DFT results

elementary step CH2C(O)CHCO* + O* → CHC(O)CHCO* + OH* on Ru(10-11) by RPBE//rev-vdW-DF2 (remark: not checked against measurements) -> reaction energy with each species adsorbed separately 0.76 eV